First-principles data

Formula, Symmetry, Case, Method, Remark, Result
cubic lead monotelluride (PbTe), "Fm3̄m, #225", "cleavage fracture on (110) planes, cleaved between atomic layers 2.31 Å apart, each surface terminated by both Pb and Te", DFT-r2SCAN, on a k-mesh that may miss the band edges, calculated bandgap at a rigid opening displacement of 0.15 Å 1.10 eV; calculated bandgap at a rigid opening displacement of 0.3 Å 1.08 eV; calculated bandgap at a rigid opening displacement of 0.45 Å 1.05 eV; calculated bandgap at a rigid opening displacement of 0.6 Å 1.01 eV; calculated bandgap at a rigid opening displacement of 0.66 Å 0.99 eV; calculated bandgap at a rigid opening displacement of 0.8 Å 0.94 eV
a-HfO₂ slab with 6.7 surface OH per nm², -, "reaction AlMe2(OiPr) → AlMe(OiPr)* + Me* (AlMe2(OiPr) = isopropoxodimethylaluminium), lateral cell area 1.19 nm², under 10 Pa of gas", transition-state theory on optB88-vdW//r²SCAN+rVV10, r2SCAN+rVV10 missed its lab check on sticking probabilities; includes a rearrangement of the surface; one patch of a glass that a learned potential made; with estimated vibrations, decadic logarithm of the rate coefficient in s⁻¹ for reaction out of the adsorbed state at 250 °C 4.7